Simulation summary

compound & functional & calculated E_g [eV] \\
\hline
tolbachite (CuCl₂) & r2SCAN meta-GGA & 1.20 \\